We ran r2SCAN+rVV10 on the band of the skeletal bend at CH bonded to two C and Hf (the lower in wavenumber of 2 such; 2 modes per cell) at the reacting site before the step O-Hf(C5H5)(OH)2* + H2O → O-Hf(OH)3* + CpH (earlier: HfCp(NMe2)3 binds at O-H and loses NMe2 as HNMe2, then H2O replaces the grafted group's NMe2 with OH, releasing HNMe2 (twice)) on Q³ α-cristobalite SiO2(101) surface (4.9 SiOH nm⁻²) (1.6 nm² supercell) and found that its share of the named motion in the band is 78 %.